DFT results

At the r2SCAN level, an O vacancy with added F near the interface of SiO2 on the polar faces of 4H-SiC (model 3) (0.8 Å into the amorphous SiO2 from interface 1, the Si face, (0001), of 4H-SiC against SiO2) (remark: one site in one model; the passivant doesn't stay bonded at the defect; the same calculation in HSE06 missed its lab check) shows a defect level (0/-1) above EV of 4H-SiC of 1.89 eV.